{"formula": "NbAgAu2", "sg": "P4/mmm", "xc": "DFT-r2SCAN", "nearest neighbours (Nb–Au) [Å]": 2.89, "nearest neighbours (Ag–Ag) [Å]": 2.90}
{"formula": "BaCdBi2", "sg": "I4/mmm", "xc": "r²SCAN+rVV10", "reflectance (450 nm) [%]": 52, "reflectance (550 nm) [%]": 42, "reflectance (633 nm) [%]": 38, "reflectance (650 nm) [%]": 37}
{"formula": "AuGeSb2", "sg": "I-42d", "xc": "r²SCAN+rVV10", "states at Fermi level with spin-orbit coupling [per eV per atom]": 0.42}
{"formula": "LaO(NO3)", "sg": "Pcca, #54", "xc": "r²SCAN+rVV10", "mean Bader charge (La) [e]": 2.19, "mean Bader charge (N) [e]": 0.92, "mean Bader charge (O) [e]": -0.78}
{"formula": "yttrium scandium selenide (Y3ScSe4)", "sg": "Cmmm, #65", "xc": "DFT-r2SCAN", "bulk modulus [GPa]": 85}
{"formula": "SrLaAuTe2Se", "sg": "Cmcm, #63", "xc": "r²SCAN+rVV10", "nearest neighbours (Au–Se) [Å]": 2.73, "nearest neighbours (Au–Te) [Å]": 2.75, "nearest neighbours (La–Se) [Å]": 3.03, "nearest neighbours (Sr–Se) [Å]": 3.14}
{"formula": "intermetallic Zr2MoPt", "sg": "P4/mmm, #123", "xc": "DFT-r2SCAN", "nearest neighbours (Zr–Mo) [Å]": 2.86, "nearest neighbours (Zr–Pt) [Å]": 2.91}
{"formula": "magnesium iron vanadium oxide (Mg14FeVO16)", "sg": "P4/mmm, #123", "xc": "r²SCAN+U", "energy above hull [meV/atom]": 30, "density [g/cm³]": 3.87}
{"formula": "intermetallic MnRh5Zn4", "sg": "P4/mmm, #123", "xc": "DFT-r2SCAN", "bulk modulus [GPa]": 191}
{"formula": "lanthanum rhodium indium arsenide (La2Rh3InAs4)", "sg": "P-4m2, #115", "xc": "DFT-r2SCAN", "nearest neighbours (Rh–As) [Å]": 2.45, "nearest neighbours (In–As) [Å]": 2.71, "nearest neighbours (La–As) [Å]": 3.25}
{"formula": "C6H14Cl2Na2O9S2", "sg": "C2/c, #15", "xc": "r²SCAN+rVV10", "electrons per atom (filled shells, S 3p)": 1.5, "band centre from the valence band top (filled shells, S 3p) [eV]": -5.97, "electrons per atom (filled shells, Cl 3p)": 5.2, "band centre from the valence band top (filled shells, Cl 3p) [eV]": -1.81}
{"formula": "cesium thorium plutonium selenide (Cs3ThPu2Se6)", "sg": "C2/m, #12", "xc": "r²SCAN+rVV10", "electrons per atom (filled shells, Pu 5f)": 5.6, "band centre from the Fermi level (filled shells, Pu 5f) [eV]": -0.92, "electrons per atom (filled shells, Se 4p)": 4.7, "band centre from the Fermi level (filled shells, Se 4p) [eV]": -3.59}
{"formula": "sodium palladium protactinium telluride (NaPdPaTe3)", "sg": "Cmcm, #63", "xc": "r²SCAN+rVV10", "formation energy [eV/atom]": -0.95}
{"formula": "lanthanum platinum germanide (La2PtGe2)", "sg": "C2/m, #12", "xc": "DFT-r2SCAN", "mean Bader basin volume (La) [Å³]": 23.2, "mean Bader basin volume (Pt) [Å³]": 26.8, "mean Bader basin volume (Ge) [Å³]": 25.1}
{"formula": "Cu2ZrTeSe2", "sg": "C2/m, #12", "xc": "DFT-HSE06", "theoretical band gap [eV]": 0.68}
{"formula": "Hf6ZnSb2", "sg": "P-62m", "xc": "DFT-r2SCAN", "resistivity times mean free path along worst axis [×10⁻¹⁶ Ω m²]": 68.0}
{"formula": "silver cadmium plutonium oxide (AgCdPuO5)", "sg": "C2/c, #15", "xc": "r²SCAN+U", "energy above hull [meV/atom]": 186, "density [g/cm³]": 7.00}
{"formula": "silver iron fluoride (Ag3FeF8)", "sg": "P1, #1", "xc": "r²SCAN+U", "volume [Å³/atom]": 16.4}
{"formula": "strontium rhodium copper antimonide (Sr2RhCu3Sb4)", "sg": "P-4m2, #115", "xc": "DFT-r2SCAN", "formation energy [eV/atom]": -0.53}
{"formula": "nickel ruthenium sulfide (Ni2RuS4)", "sg": "Imma, #74", "xc": "DFT-r2SCAN", "plasma frequency [eV]": 2.48, "rms Fermi velocity [×10⁵ m/s]": 2.64, "resistivity times mean free path [×10⁻¹⁶ Ω m²]": 22.7, "lowest plasma frequency [eV]": 2.22, "highest plasma frequency [eV]": 2.68, "resistivity times mean free path along best axis [×10⁻¹⁶ Ω m²]": 18.1}
{"formula": "yttrium nickel rhodium boride (YNi2RhB)", "sg": "P4/mmm, #123", "xc": "DFT-r2SCAN", "formation energy [eV/atom]": -0.53}
{"formula": "MnH2Se2", "sg": "C2/m", "xc": "r²SCAN+rVV10", "spin polarisation of current [%]": 100}
{"formula": "TiMn2P12", "sg": "C2/c", "xc": "DFT-r2SCAN", "elastic constant (C11) [GPa]": 241, "elastic constant (C12) [GPa]": 59.3, "elastic constant (C13) [GPa]": 69.2, "elastic constant (C22) [GPa]": 302, "elastic constant (C23) [GPa]": 38.0, "elastic constant (C33) [GPa]": 271}
{"formula": "intermetallic ScCoSn2", "sg": "Cmcm, #63", "xc": "DFT-r2SCAN", "formation energy [eV/atom]": -0.29}